First-principles data

NH2- and NH-covered beta-phase Si3N4(0001) (6.0 and 6.0 per nm², respectively), F atom (bonded to B; one of 3 alike) of intact adsorbed BF3, adsorption density 0.67 nm⁻² by r²SCAN+rVV10 → bond length F-B 1.39 Å, height above the adsorbate-free surface's top heavy atom 1.7 Å